1. orthorhombic Ni8Y2SiGe (No. 71): PBEsol+DMFT calculated band gap 0.00 eV
2. cubic FeHf3 (No. 223): HSE06 hybrid DFT (remark: not the ground state) net magnetization 0.18 μB/atom
3. trigonal SnHfSe4 (No. 164), biaxially strained by +2% in the (0001) plane: r²SCAN+rVV10 calculated band gap 0.67 eV
4. tetragonal Ag2Pd5Te (No. 107): SevenNet-0 (machine-learned potential) volume per atom 17.0 A^3/atom